According to GFN1-xTB (tight binding), orthorhombic ordered Mo0.75W0.25Se2 [Pmm2] (+0.75% biaxial strain in the (010) plane) has a m_h* (harmonic average over directions) of 0.936 m₀, a strain energy of 1.094 meV atom⁻¹ and a mean in-plane stress (negative in compression) of 1.187 GPa.